Calculated properties

SevenNet-0 (machine-learned potential) run on monoclinic ordered LuGaSi0.5Ge1.5O7 in C2/m, #12 finished: Hill-averaged shear modulus G_H = 72.55 GPa, Hill-averaged Young's modulus = 195.5 GPa, largest normal-mode wavenumber at the simulation cell's Brillouin-zone center = 834.4 1/cm, ν_VRH = 0.347, polycrystalline longitudinal elastic wave velocity v_l = 6.620 km s⁻¹, polycrystalline transverse sound velocity = 3.203 km s⁻¹
MACE-MPA-0 (machine-learned potential) run on triclinic CdCu2SiSeSTe2 in P1, #1 finished: Hill-averaged shear modulus G_H = 19.50 GPa, Hill-averaged Young's modulus = 51.82 GPa, largest normal-mode wavenumber at the simulation cell's Brillouin-zone center = 392.4 1/cm, energy of mixing ΔE_mix (reference states: Cu2CdSiS2Te2 and Cu2CdSiSe2Te2, both in space group C2) = -1.571 meV atom⁻¹, ν_VRH = 0.329, polycrystalline longitudinal elastic wave velocity v_l = 3.816 km s⁻¹
PET-OMAD-S (machine-learned potential) run on Ru2CuAl in Pmmm finished: Hill-averaged shear modulus G_H = 80.47 GPa, Hill-averaged Young's modulus = 214.9 GPa, ν_VRH = 0.335, polycrystalline longitudinal elastic wave velocity v_l = 5.852 km s⁻¹, polycrystalline transverse sound velocity = 2.914 km s⁻¹, elastic Debye temperature θ_D = 415.9 K
MACE-MPA-0+D3(BJ) (machine-learned potential) run on monoclinic BiSb3Te4S2 in Pm, #6 finished: Hill-averaged shear modulus G_H = 17.99 GPa, Hill-averaged Young's modulus = 45.18 GPa, largest normal-mode wavenumber at the simulation cell's Brillouin-zone center = 223.9 1/cm, energy of mixing ΔE_mix (reference states: Bi2Te2S and Sb2Te2S, both in space group R-3m) = 0.966 meV atom⁻¹, ν_VRH = 0.256
SevenNet-l3i5 (machine-learned potential) run on orthorhombic ScNi in Cmcm, #63 finished: Hill-averaged shear modulus G_H = 14.19 GPa, Hill-averaged Young's modulus = 40.17 GPa, ν_VRH = 0.416, polycrystalline longitudinal elastic wave velocity v_l = 4.367 km s⁻¹, polycrystalline transverse sound velocity = 1.659 km s⁻¹, elastic Debye temperature θ_D = 219.2 K
PBEsol run on NaCaCdSb in F-43m finished: Hill-averaged shear modulus G_H = 22.03 GPa, Hill-averaged Young's modulus = 54.32 GPa, second-order elastic constant C11 = 61.28 GPa, second-order elastic constant C12 = 20.19 GPa, second-order elastic constant C44 = 23.08 GPa
MACE-MPA-0 (machine-learned potential) run on cubic AlCrMnW in F-43m, #216 finished: Hill-averaged shear modulus G_H = 93.27 GPa, Hill-averaged Young's modulus = 243.5 GPa, second-order elastic constant C11 = 313.2 GPa, second-order elastic constant C12 = 156.6 GPa, second-order elastic constant C44 = 104.8 GPa, ν_VRH = 0.306
GFN1-xTB (tight binding) run on rhombohedral AlB3N3P in R3m, #160 finished: Hill-averaged shear modulus G_H = 119.5 GPa, Hill-averaged Young's modulus = 300.6 GPa, second-order elastic constant C11 = 363.7 GPa, second-order elastic constant C12 = 116.5 GPa, second-order elastic constant C13 = 96.79 GPa
PET-OMat-S (machine-learned potential) run on tetragonal ordered In0.5Ga0.125Al0.375As in P-4m2, #115 finished: Hill-averaged shear modulus G_H = 30.74 GPa, Hill-averaged Young's modulus = 77.85 GPa, second-order elastic constant C11 = 104.0 GPa, second-order elastic constant C12 = 21.76 GPa, second-order elastic constant C13 = 41.56 GPa, second-order elastic constant C33 = 82.06 GPa
r2SCAN run on tetragonal PtS in P4_2/mmc, #131 finished: Hill-averaged shear modulus G_H = 35.60 GPa, Hill-averaged Young's modulus = 98.71 GPa, second-order elastic constant C11 = 214.8 GPa, second-order elastic constant C12 = 58.20 GPa, second-order elastic constant C13 = 128.0 GPa, second-order elastic constant C33 = 322.6 GPa
r2SCAN run on orthorhombic Pt3MgO6 in Cmmm, #65 finished: Hill-averaged shear modulus G_H = 76.46 GPa, Hill-averaged Young's modulus = 204.7 GPa, ν_VRH = 0.339, polycrystalline longitudinal elastic wave velocity v_l = 5.485 km s⁻¹, polycrystalline transverse sound velocity = 2.711 km s⁻¹
PET-MAD-S 1.6 (machine-learned potential) run on orthorhombic HgCaSrP2 in Cmc2_1, #36 finished: Hill-averaged shear modulus G_H = 28.34 GPa, Hill-averaged Young's modulus = 71.24 GPa, ν_VRH = 0.257, polycrystalline longitudinal elastic wave velocity v_l = 4.067 km s⁻¹, polycrystalline transverse sound velocity = 2.327 km s⁻¹, elastic Debye temperature θ_D = 264.1 K